PdCoNiRhO6 in R3 by DFT (r2SCAN) => atomic volume 9.9 A^3/atom
LaPtAs in P-6m2, no. 187 by N12 => atomic volume 21.6 A^3/atom
MgYPd5AsP in P4mm, no. 99 by DFT (PBEsol) => atomic volume 16.0 A^3/atom
BaAg2GaGe in P4/nmm, no. 129 by DFT (PBEsol) => atomic volume 22.3 A^3/atom